DFT results

Compound & Space group & Case & Functional & Remark & ∫(ρ↑ − ρ↓) dV over the atom's Voronoi cell [electrons] \\
\hline
monoclinic hafnium(IV) oxide & P21/c & Se-on-O substitution, charge +1, spin 1/2, on the O site with 3 Hf at a mean 2.08 Å, about C1 symmetry, nucleus: Hf with 6 O at 2.04 to 2.27 Å and 1 Se at 2.52 Å, 2.52 Å from the atom with the most spin & PBEsol on HSE06 geometries & this charge is never the stable one & 0.031 \\
4H-carborundum & - & pair made of Si on the C site and a Ti-on-Si substitution, 4H polytype, charge +3, spin 1/2, on the quasi-cubic site of C and the quasi-cubic site of Si, about Cs symmetry, nucleus: Si with 3 C at 1.78 to 1.88 Å and 1 Ti at 2.25 Å, 2.25 Å from the atom with the most spin & DD-PBE0 on HSE06 geometries & the ground state is unsure & -0.015 \\
HfZrO4 (hafnium zirconate) & Pc & pair made of a Ta-on-Hf substitution and an O vacancy defect, polar orthorhombic phase, Hf and Zr in alternate (001) planes, charge 0, spin 1/2, on the O site with 2 Hf and 2 Zr at a mean 2.19 Å, about C1 symmetry, nucleus: Hf with 6 O at 2.02 to 2.23 Å, 3.52 Å from the atom with the most spin & PBEsol on HSE06 geometries & - & 0.027 \\